DFT results

Task: estimate the optB86b-vdW result for KBaSrLa3Ca6 [I4mm] (remark: doubtful: it includes the strain energy of another functional's geometry).
Answer: energy of mixing ΔE_mix (reference states: Ba2SrLa3Ca6 and K2SrLa3Ca6, both in space group I4mm) 13.91 meV atom⁻¹

Q: What does GGA-PBEsol give for Cd3BeTe4 [P3m1, no. 156]?
A: The mean atomic volume is 31.1 A^3/atom.

Task: estimate the SevenNet-l3i5 (machine-learned potential) result for Al6TeO12 [R-3].
Answer: mean atomic volume 9.3 A^3/atom

Task: estimate the r²SCAN result for MoSrF6 [I4/m, no. 87] (uniaxially strained by +2% along [110]) (remark: doubtful: the cells may differ in a second way, such as a distortion that only some of them made, so their differences needn't come from the stated change).
Answer: elastic strain energy -15.18 meV atom⁻¹

Q: What does AM05 give for Co4TiSc [F-43m, no. 216]?
A: The DOS near EF (about ±0.2 eV) is 1.126 states/eV per atom.

Task: estimate the rev-vdW-DF2 result for TaSe2H [R3m, no. 160].
Answer: formation energy per atom -0.76 eV atom⁻¹

Q: What does DFT-LDA give for YP5 [P21/m, no. 11] (uniaxially strained by +1.6% along [010]) (remark: doubtful: the gap is so narrow that the bands may be crossed or inverted)?
A: The calculated minimum vertical band gap is 0.661 eV.

Task: estimate the AM05 result for Sc2Sr3O5S [P4/mmm, no. 123] ((001)-plane biaxial strain: +2.25%).
Answer: mean atomic volume 16.5 A^3/atom